## 3-hexyne adsorbed on amorphous Si3N4 with 4.3 NH2 and 4.3 NH per nm², coverage 0.86 per nm², reacted: 1 of its C on 1 N, 1 of its C on 1 Si, inserted into a surface bond, and in the surface 1 Si-N bond opened
rev-vdW-DF2//r²SCAN+rVV10 results
remark: not checked against measurements; one small patch, and a learned potential made the glass; the surface is metastable, as it has a lower form; other products may be lower
energy of reactive adsorption from the gas phase, negative for exothermic adsorption: -1.57 eV

## SiHMe3 adsorbed on Mo(110), with half a layer of O in threefold hollows (2×1), coverage 0.89 per nm², reacted: split into SiC3H9 (on O) and H (on Mo), 1 Si-H bond opened
r²SCAN+rVV10 results
remark: not checked against measurements; other products may be lower
energy of reactive adsorption from the gas phase, negative for exothermic adsorption: -1.88 eV

## ZrCl4 adsorbed on bare Si(100), with buckled dimers (p(2×2)), coverage 0.85 per nm², reacted: split into ZrCl2 (on Si) and 2 × Cl (on Si), 2 Zr-Cl bonds opened
ωB97M-V//r²SCAN+rVV10 results
remark: the same calculation in r2SCAN+rVV10 missed its lab check; other products may be lower
energy of reactive adsorption from the gas phase, negative for exothermic adsorption: -2.67 eV

## BCl3 adsorbed on fluorinated rutile SnO2(110), with 4.7 terminal F and 4.7 bridging F per nm², coverage 0.78 per nm², reacted: split into BFCl2 (with F from the surface, unbound) and Cl (on Sn), 1 B-Cl bond opened
rev-vdW-DF2//r²SCAN+rVV10 results
remark: not checked against measurements; depends on the slab's thickness; other products may be lower
energy of reactive adsorption from the gas phase, negative for exothermic adsorption: -1.10 eV

## ClF3 adsorbed on the clean, buckled-dimer Ge(100)-p(2×2) surface, coverage 0.78 per nm², reacted: split into Cl (on Ge) and 3 × F (on Ge), 3 Cl-F bonds opened
HSE06-D3//r²SCAN+rVV10 results
remark: the same calculation in r2SCAN+rVV10 missed its lab check
energy of reactive adsorption from the gas phase, negative for exothermic adsorption: -11.23 eV

## HCHO adsorbate on non-crystalline HfO2 with an areal density of 6.7 OH groups per nm², coverage 0.84 per nm², reacted: CH3O2 (with OH from the surface, on Hf)
rev-vdW-DF2//r²SCAN+rVV10 results
remark: not checked against measurements; one small patch, and a learned potential made the glass; other products may be lower
energy of reactive adsorption from the gas phase, negative for exothermic adsorption: -0.99 eV

## MoO2Cl2 on O-precovered Ru(0001) (quarter monolayer, hcp hollows, 2×2 periodicity), coverage 0.99 per nm², reacted: split into MoO2Cl (on O and Ru) and Cl (on Ru), 1 Mo-Cl bond opened
vdW-DF2 results
remark: not checked against measurements; the product may have another structure in this method; other products may be lower
energy of reactive adsorption from the gas phase, negative for exothermic adsorption: -1.84 eV

## 2,2,6,6-tetramethyl-3,5-heptanedione (enol) adsorbed on Si0.5Ge0.5(100)-(2×1), with one H on each dimer atom, coverage 0.41 per nm², reacted: C11H21O2 (with H from the surface, on Si)
r²SCAN+rVV10 results
remark: not checked against measurements; one random arrangement of the alloy; other products may be lower
energy of reactive adsorption from the gas phase, negative for exothermic adsorption: -1.36 eV

## SiH3(NMe2) adsorbed on Ir(111), with a quarter layer of O in fcc hollows (2×2), coverage 0.98 per nm², reacted: split into SiC2H7N (on Ir and O), H (on Ir) and OH (with O from the surface, unbound), 2 Si-H bonds opened
rev-vdW-DF2 results
remark: not checked against measurements; other products may be lower
energy of reactive adsorption from the gas phase, negative for exothermic adsorption: -4.12 eV

## EtSH adsorbed on bare wurtzite ZnO(10-10), coverage 0.75 per nm², reacted: split into C2H5S (on Zn) and H (on O), 1 S-H bond opened
ωB97M-V//r²SCAN+rVV10 results
remark: not checked against measurements; other products may be lower
energy of reactive adsorption from the gas phase, negative for exothermic adsorption: -1.70 eV

## SF6 adsorbed on W(110), with half a layer of O in threefold hollows (2×1), coverage 0.88 per nm², reacted: split into SF4 (on W) and 2 × F (on W), 2 S-F bonds opened
r²SCAN+rVV10 results
remark: not checked against measurements; other products may be lower
energy of reactive adsorption from the gas phase, negative for exothermic adsorption: -3.87 eV

## WCl5 on the TiN(111) surface with a full monolayer of O substituting for the next N layer, coverage 1.08 per nm², reacted: split into WCl4 (unbound) and Cl (on Ti), 1 W-Cl bond opened
vdW-DF2 results
remark: not checked against measurements; an idealized termination; other products may be lower
energy of reactive adsorption from the gas phase, negative for exothermic adsorption: -1.72 eV

## BF3 adsorbed on dehydrated a-SiO2 with strained, exposed Si sites and a free OH density of 1.4 nm⁻², coverage 0.69 per nm², reacted: split into BF2 (on O) and F (on Si), 1 B-F bond opened
RPBE-D3//r²SCAN+rVV10 results
remark: the same calculation in r2SCAN+rVV10 missed its lab check; one small patch, and a learned potential made the glass; the surface is metastable, as it has a lower form; other products may be lower
energy of reactive adsorption from the gas phase, negative for exothermic adsorption: -2.88 eV

## atomic O adsorbed on hydroxylated MgO(111), with 13.1 bridging OH per nm², coverage 1.09 per nm², reacted: O2H (with OH from the surface, on Mg)
HSE06-D3//r²SCAN+rVV10 results
remark: not checked against measurements; other products may be lower
energy of reactive adsorption from the gas phase, negative for exothermic adsorption: -1.83 eV

## NF3 adsorbed on bare α-Al2O3(0001), coverage 0.73 per nm², reacted: split into NO (with O from the surface, unbound) and 3 × F (on Al), 3 F-N bonds opened
HSE06-D3//r²SCAN+rVV10 results
remark: not checked against measurements; other products may be lower
energy of reactive adsorption from the gas phase, negative for exothermic adsorption: -6.30 eV

## Si2H6 adsorbed on bare NiSi(010), in the setting Pnma, whose b is the shortest axis, coverage 0.89 per nm², reacted: split into Si2H4 (on Ni) and 2 × H (on Si), 2 Si-H bonds opened
RPBE results
remark: not checked against measurements; the thin slab distorts; the surface is metastable, as it has a lower form; other products may be lower
energy of reactive adsorption from the gas phase, negative for exothermic adsorption: -1.40 eV

## SiH2Cl2 adsorbed on bare GaAs(110), coverage 0.74 per nm², reacted: split into SiH2Cl (on As) and Cl (on Ga), 1 Si-Cl bond opened
HSE06-D3//r²SCAN+rVV10 results
remark: the same calculation in r2SCAN+rVV10 missed its lab check; other products may be lower
energy of reactive adsorption from the gas phase, negative for exothermic adsorption: -1.41 eV

## InCl3 adsorbed on the bare (111) facet of Cu, coverage 1.14 per nm², reacted: split into InCl (on Cu) and 2 × Cl (on Cu), 2 In-Cl bonds opened
rev-vdW-DF2 results
remark: the same calculation in r2SCAN+rVV10 missed its lab check; counts from the monomer, though the vapour can be largely dimers; other products may be lower
energy of reactive adsorption from the gas phase, negative for exothermic adsorption: -2.56 eV

## SiH3(NiPr2) on clean AlN(10-10), coverage 1.08 per nm², reacted: split into SiC6H16N (on Al and N) and H (on Al), 1 Si-H bond opened
rev-vdW-DF2//r²SCAN+rVV10 results
remark: not checked against measurements; other products may be lower
energy of reactive adsorption from the gas phase, negative for exothermic adsorption: -3.30 eV

## HCl on an initially clean, non-crystalline InGaZnO4 surface, coverage 0.86 per nm², reacted: split into Cl (on Zn) and H (on O), 1 Cl-H bond opened
HSE06-D3//r²SCAN+rVV10 results
remark: not checked against measurements; one small patch, and a learned potential made the glass; other products may be lower
energy of reactive adsorption from the gas phase, negative for exothermic adsorption: -2.63 eV

## HCl on clean NiO(100), coverage 0.73 per nm², reacted: split into Cl (on Ni) and H (on O), 1 Cl-H bond opened
RPBE-D3//r²SCAN+rVV10 results
remark: not checked against measurements; no Hubbard U
energy of reactive adsorption from the gas phase, negative for exothermic adsorption: -1.15 eV

## acetylacetone (enol) adsorbed on bare rutile TiO2(110), coverage 0.87 per nm², reacted: split into C5H7O2 (on Ti) and H (on O), 1 O-H bond opened
ωB97M-V//r²SCAN+rVV10 results
remark: depends on the slab's thickness; other products may be lower
energy of reactive adsorption from the gas phase, negative for exothermic adsorption: -2.44 eV

## SiCl4 on the SrO-terminated, hydroxylated tetragonal SrTiO3(001) surface (3.3 nm⁻² OH bridging two Sr atoms, 3.3 nm⁻² lattice OH), coverage 0.83 per nm², reacted: split into SiCl3 (on O and Sr) and Cl (on Sr), 1 Si-Cl bond opened
RPBE-D3//r²SCAN+rVV10 results
remark: not checked against measurements; the real surface's reconstruction is left out; the surface is metastable, as it has a lower form; other products may be lower
energy of reactive adsorption from the gas phase, negative for exothermic adsorption: -2.93 eV

## Mo(NMe2)4 adsorbed on bare θ-TaN(0001), ending in Ta, coverage 1.12 per nm², reacted: split into MoC6H18N3 (on Ta) and C2H6N (on Ta), 1 Mo-N bond opened
r²SCAN+rVV10 results
remark: this method missed its lab check; the surface is metastable, as it has a lower form; other products may be lower
energy of reactive adsorption from the gas phase, negative for exothermic adsorption: -5.66 eV